First-principles data

formula & method & remark & singlet TS enthalpy relative to isolated reactants (T = 298 K) [kJ mol⁻¹] \\
\hline
gas-phase formation of Pt(NH$_2$)$_2$(CO)$_2$ and CH$_4$ from Pt(CH$_3$)(NH$_2$)(CO)$_2$ and NH$_3$ by protonolysis & ωB97M-V//ωB97X-D3(BJ) & this method missed its lab check on activation energies & 211.7 \\
gas-phase ligand exchange TaH3Cp2 + Al(CH3)3 → TaH2(CH3)Cp2 + AlH(CH3)2 & PW6B95-D3(BJ)//ωB97X-D3(BJ) & not checked against measurements & 95.6 \\